First-principles data

the gas-phase reaction SiH3I → SiH3 + I was studied in a collision-limit estimate on ωB97M-V//PBE0-D3(BJ) with Lindemann falloff (remark: not checked against measurements), where its log10 of an upper bound on the rate constant in s⁻¹ (300 °C, in 100 Pa of N2) equals -13.9.

Within a collision-limit estimate on ωB97M-V//PBE0-D3(BJ) with Lindemann falloff, the gas-phase reaction Al(N(CH3)2)2(iPr-amd) → Al(N(CH3)2)2 + iPr-amd (iPr-amd: N,N'-diisopropylacetamidinate) (remark: not checked against measurements) is found to have a log10 of an upper bound on the rate constant in s⁻¹ (300 °C, in 100 Pa of N2) of -25.7.

the gas-phase reaction SiF3CH3 → CH3 + SiF3 was studied in a collision-limit estimate on ωB97M(2)//PBE0-D3(BJ) with Lindemann falloff (remark: not checked against measurements), where its log10 of an upper bound on the rate constant in s⁻¹ (300 °C, in 100 Pa of N2) equals -20.8.

the gas-phase reaction Cu(hfac)(cod) → Cu(hfac) + cod (cod: 1,5-cyclooctadiene, hfac: hexafluoroacetylacetonate) was studied in a collision-limit estimate on ωB97M(2)//PBE0-D3(BJ) with Lindemann falloff (remark: not checked against measurements), where its log10 of an upper bound on the rate constant in s⁻¹ (300 °C, in 100 Pa of N2) equals 1.1.

Within a collision-limit estimate on ωB97M-V//PBE0-D3(BJ) with Lindemann falloff, the gas-phase reaction Cu(P(CH3)3)(acac) → Cu(P(CH3)3) + acac (acac: acetylacetonate) (remark: not checked against measurements) is found to have a log10 of an upper bound on the rate constant in s⁻¹ (300 °C, in 100 Pa of N2) of -18.5.

Within a collision-limit estimate on ωB97M-V//PBE0-D3(BJ) with Lindemann falloff, the gas-phase reaction ZrF3 → ZrF2 + F (remark: not checked against measurements; a ground state's spin is unsure) is found to have a log10 of an upper bound on the rate constant in s⁻¹ (300 °C, in 100 Pa of N2) of -46.7.

Within a collision-limit estimate on CCSD(T)//PBE0-D3(BJ) with Lindemann falloff, the gas-phase reaction AlHI2 → AlI2 + H (remark: not checked against measurements) is found to have a log10 of an upper bound on the rate constant in s⁻¹ (300 °C, in 100 Pa of N2) of -17.7.

the gas-phase reaction Al(CH3)I2 → Al(CH3)I + I was studied in a collision-limit estimate on ωB97M(2)//PBE0-D3(BJ) with Lindemann falloff (remark: not checked against measurements), where its log10 of an upper bound on the rate constant in s⁻¹ (300 °C, in 100 Pa of N2) equals -14.4.